Within r2SCAN with HSE06 band edges, the Pt_In defect in ordered In0.25Al0.75P (space group P-43m, No. 215) (an ordered alloy) (remark: spin-orbit coupling matters here, and is left out; less sure for a partly filled d or f shell; the host's gap may be too narrow) is found to have a donor level (+/0) above E_v of 0.66 eV, a donor level (+/0) below E_c of 1.75 eV, an acceptor level (0/-) above E_v of 1.42 eV, an acceptor level (0/-) below E_c of 0.99 eV, a double acceptor level (-/2-) above E_v of 1.94 eV and a double acceptor level (-/2-) below E_c of 0.46 eV. Within HISS, the Fe_Si defect in 3C-SiC (space group F-43m, No. 216) (net spin 4 μB at charge 0 and 5 μB at charge -1) (remark: this method missed its lab check) is found to have an acceptor level (0/-) above E_v of 1.09 eV and an acceptor level (0/-) below E_c of 1.66 eV.